We ran r2SCAN+rVV10 on the etch step (*N)2(*NH)SiF + HF(g) + HF(g) → (*N)2SiF2···*NH2 + HF(g) (HF adding across the Si-N back bond (to *NH), with a second HF as the proton's relay) on beta-Si3N4 (0001) surface bearing 6.0 NH2 and 6.0 NH per nm² (1.50 nm^2 surface supercell) and found that its length of the new Si-F bond in the product is 1.70 Å and its length of the new N-H bond in the product is 1.05 Å.
When the etch step (*Si)2(*SiH)Si(NH2) + HF(g) → (*Si)2SiF(NH2) + *SiH2 (HF breaking the Si-Si dimer bond) on NH2/H-terminated Si(100)-(2×1) (one of each per dimer, all NH2 on one side of the row) (supercell cross-section 1.18 nm²) is calculated with r2SCAN+rVV10, the length of the new Si-F bond in the product is 1.62 Å and the length of the new Si-H bond in the product is 1.48 Å.
When the etch step (*Ge)(*GeH)(*Si)SiH + HF(g) → (*GeH)(*Si)SiHF + *GeH (HF breaking the Si-Ge back bond) on (100)-oriented Si0.5Ge0.5 with a 2×1 surface whose dimer atoms each carry one H (scission of the 2.40 Å bond at the Si center initially coordinated by one H (1.49 Å), one Si (2.36 Å) and two Ge (2.40, 2.45 Å), 1.22 nm² cell) is calculated with r2SCAN+rVV10 (remark: one random arrangement of the alloy), the length of the new Si-F bond in the product is 1.61 Å and the length of the new Ge-H bond in the product is 1.53 Å.
When the etch step (*NH)(*O)2SiF + HF(g) → (*NH)(*O)SiF2 + *OH (HF breaking the Si-O back bond; NH in place of one of the site's O neighbours) on SiO2(101) surface in the α-cristobalite phase with a silanol number of 4.9 OH/nm² (single silanols) (supercell cross-section 1.63 nm²) is calculated with r2SCAN+rVV10, the length of the new Si-F bond in the product is 1.60 Å and the length of the new O-H bond in the product is 0.96 Å.
When the etch step (*NH)2(*O)Si(OH) + HF(g) → (*NH)(*O)SiF(OH) + *NH2 (HF breaking the Si-N back bond, with a neighbouring group of the surface as the proton's relay) on amorphous Si2N2O surface with 1.7 NH2/nm², 3.4 OH/nm² and 3.4 NH/nm² (Si site, starting coordination 2 O (1.62, 1.66 Å) + 2 N (1.70, 1.73 Å), rupture of the 1.70 Å bond, lateral cell area 1.18 nm²) is calculated with r2SCAN+rVV10 (remark: its edge-sharing tetrahedra may be unusually reactive; one patch of a glass that a learned potential made; one site of one small amorphous model; the surface is metastable, as it has a lower form), the length of the new Si-F bond in the product is 1.59 Å, the length of the new N-H bond in the product (shorter of two) is 1.01 Å and the length of the new N-H bond in the product (longer of two) is 1.02 Å.